At the DFT-r2SCAN level, Ca3Ni6PtC2 (space group R-3m) shows an absorptive part of the interband relative permittivity at 3 eV of 11 and an absorptive part of the interband relative permittivity at 5 eV of 6.6. At the DFT-r2SCAN level, hexagonal Al3CuY3Ge2 (space group P-62m, no. 189) shows an absorptive part of the interband relative permittivity at 3 eV of 15 and an absorptive part of the interband relative permittivity at 5 eV of 7.2. According to DFT-r2SCAN, trigonal TaTiN (space group P3m1, no. 156) has an absorptive part of the interband relative permittivity at 3 eV of 15 and an absorptive part of the interband relative permittivity at 5 eV of 9.6. According to DFT-r2SCAN, tetragonal Zn3Rh4Si (space group I4/mmm, no. 139) has an absorptive part of the interband relative permittivity at 3 eV of 12 and an absorptive part of the interband relative permittivity at 5 eV of 4.7. According to DFT-r2SCAN, Zr6PdSn2 (space group P-62m) has an absorptive part of the interband relative permittivity at 0.5 eV of 44, an absorptive part of the interband relative permittivity at 0.75 eV of 31, an absorptive part of the interband relative permittivity at 1 eV of 24, an absorptive part of the interband relative permittivity at 1.25 eV of 30, an absorptive part of the interband relative permittivity at 1.5 eV of 29 and an absorptive part of the interband relative permittivity at 2 eV of 19. At the DFT-r2SCAN level, tetragonal Ag2YSr (space group P4/mmm, no. 123) shows an absorptive part of the interband relative permittivity at 0.5 eV of 52, an absorptive part of the interband relative permittivity at 0.75 eV of 39, an absorptive part of the interband relative permittivity at 1 eV of 13, an absorptive part of the interband relative permittivity at 1.25 eV of 10, an absorptive part of the interband relative permittivity at 1.5 eV of 6.6 and an absorptive part of the interband relative permittivity at 2 eV of 5.1. According to DFT-r2SCAN, tetragonal Co9WNb2 (space group P4/mmm, no. 123) has an absorptive part of the interband relative permittivity at 0.5 eV of 24, an absorptive part of the interband relative permittivity at 0.75 eV of 24, an absorptive part of the interband relative permittivity at 1 eV of 28, an absorptive part of the interband relative permittivity at 1.25 eV of 39, an absorptive part of the interband relative permittivity at 1.5 eV of 48 and an absorptive part of the interband relative permittivity at 2 eV of 53. According to DFT-r2SCAN, hexagonal Sc3BiN2 (space group P63/mmc, no. 194) has an absorptive part of the interband relative permittivity at 3 eV of 5.4 and an absorptive part of the interband relative permittivity at 5 eV of 11.